First-principles data

- Ge2PtRh(010) surface in Pmn21, no. 31, 11.1 Å film: PBEsol density of electronic states g(E) within roughly 0.2 eV on either side of the Fermi level 0.545 states/eV per atom
- CaCoSb2, (101) surface slab, about 8 Å thick (on the ordered crystal's own axes), with Bi for the outermost Sb: TASK density of electronic states g(E) within roughly 0.2 eV on either side of the Fermi level 0.651 states/eV per atom, spin polarization near the Fermi level -30.70 %, largest local magnetic moment (spin contribution) 1.769 μB
- ordered Ba0.5Sr0.5F(11-20) surface in R-3m, no. 166, 8.8 Å film: HSE06 density of electronic states g(E) within roughly 0.2 eV on either side of the Fermi level 0.256 states/eV per atom
- Al5Ga in P-3m1, no. 164: r²SCAN+D3(BJ) density of electronic states g(E) within roughly 0.2 eV on either side of the Fermi level 0.369 states/eV per atom
- Au6CrPd2(001) surface in C2/m, no. 12, 18.2 Å film: r²SCAN (remark: not the ground state) density of electronic states g(E) within roughly 0.2 eV on either side of the Fermi level 0.442 states/eV per atom, spin polarization near the Fermi level 32.31 %, largest local magnetic moment (spin contribution) 3.837 μB
- PtTe6V2 in C2/m, no. 12, nanosheet, 1 layer: rVV10 density of electronic states g(E) within roughly 0.2 eV on either side of the Fermi level 0.592 states/eV per atom, spin polarization near the Fermi level 51.80 %, largest local magnetic moment (spin contribution) 1.401 μB
- TaCo2Al in Fm-3m, (110) surface, 6.2 Å film: PBEsol density of electronic states g(E) within roughly 0.2 eV on either side of the Fermi level 0.806 states/eV per atom, largest local magnetic moment (spin contribution) 0.037 μB
- AgIn2Sc3(10-10) surface in P-3m1, no. 164, 12.8 Å film: r²SCAN density of electronic states g(E) within roughly 0.2 eV on either side of the Fermi level 0.804 states/eV per atom
- YIr2B2 in Fddd, (010) surface, 9.2 Å film: r²SCAN+SOC density of electronic states g(E) within roughly 0.2 eV on either side of the Fermi level 0.364 states/eV per atom
- AlCMoTi in P63mc, no. 186: HSE06 density of electronic states g(E) within roughly 0.2 eV on either side of the Fermi level 0.342 states/eV per atom
- Au4Nb(101) surface in I4/mmm, no. 139, 8.6 Å film: HSE06 density of electronic states g(E) within roughly 0.2 eV on either side of the Fermi level 0.415 states/eV per atom
- Co2CuNi in P3m1, no. 156: PBEsol density of electronic states g(E) within roughly 0.2 eV on either side of the Fermi level 0.777 states/eV per atom, Fermi-surface average of v_F 3.558 10⁵ m/s, spin polarization near the Fermi level -55.15 %, G_H 95.92 GPa, Young's modulus (Voigt–Reuss–Hill average) 250.7 GPa, c11 369.0 GPa
- Rh3V2 in Immm, no. 71: r²SCAN+SOC density of electronic states g(E) within roughly 0.2 eV on either side of the Fermi level 0.966 states/eV per atom
- Nb3Ta10(010) surface in P-1, no. 2, 5.4 Å film: r²SCAN+SOC density of electronic states g(E) within roughly 0.2 eV on either side of the Fermi level 1.489 states/eV per atom
- Cu2NiPd(11-20) surface in R-3m, no. 166, 5.2 Å film: v2-sregTM density of electronic states g(E) within roughly 0.2 eV on either side of the Fermi level 0.740 states/eV per atom, spin polarization near the Fermi level -52.57 %, largest local magnetic moment (spin contribution) 0.664 μB
- CoGeNi, (10-10) surface slab, about 11 Å thick (on the ordered crystal's own axes), with Ir for the outermost Co: PBEsol density of electronic states g(E) within roughly 0.2 eV on either side of the Fermi level 1.037 states/eV per atom, spin polarization near the Fermi level -13.61 %, largest local magnetic moment (spin contribution) 0.607 μB